Computed values

| compound | system | method | remark | spin-spin contribution to the zero-field splitting D [MHz] | magnitude of the transverse zero-field splitting from dipolar spin-spin coupling alone [MHz] |
|---|---|---|---|---|---|
| w-aluminum nitride | Al antisite on the N site (AlN), defect charge +1, electron spin 3/2, point symmetry close to C_3v | r²SCAN on HSE06 geometries | such values missed their lab check; not corrected for spin contamination; values under 150 MHz may be the supercell's | -141 | 0.00 |
| alpha-quartz silica | C dopant on an O site (CO), 0 charge state, S = 1, near-C1 symmetry | HSE06 | such values missed their lab check; not corrected for spin contamination | 23475 | 212 |
| 4H-silicon carbide | vacancy–Cl complex (VSi–ClC), 4H phase, S = 3/2 center at the Si h site and C k site, net charge +2 e, local symmetry close to Cs | DD-PBE0 on HSE06 geometries | such values missed their lab check; a state with opposed spins is lower; the ground state is unsure; not corrected for spin contamination; values under 150 MHz may be the supercell's | 1262 | 8 |